a Si dangling bond (backed by three O) near the interface of SiO2 on Si(001) (model 4), 3.8 Å into the amorphous SiO2 from interface 1 by HSE06 (remark: one site in one model; one charge is only metastable; this method missed its lab check) → thermodynamic transition level ε(+1/0) relative to the Si valence band maximum 1.26 eV, thermodynamic transition level ε(0/-1) relative to the Si valence band maximum 2.09 eV